Q: What does DFT (PBEsol) give for the band of the bend of OH bonded to Si (mixed with the motion of the slab's own bonds; 2 modes per cell) at the reacting site before the step O-H* + Hf(NEtMe)4 → O-Hf(NEtMe)3* + HNEtMe on Si(100)-(2×1), with one OH and one H on each dimer, and every OH on the same side of the row (1.2 nm² cell) (remark: not checked against measurements)?
A: The infrared intensity per cell for polarization perpendicular to the surface is 27 km/mol.

Q: What does DFT (PBEsol) give for the band of the umbrella of CH3 bonded to N (3 modes per cell) at the reacting site after the step N-H* + Hf(NEtMe)4 → N-Hf(NEtMe)3* + HNEtMe on NH2-terminated α-cristobalite SiO2(101) (4.9 NH2/nm²) (supercell cross-section 1.6 nm²) (remark: not checked against measurements; one of several forms of this termination; the product may have lower forms; rough, from few k-points)?
A: The in-plane infrared intensity Ix + Iy per cell is 15 km/mol.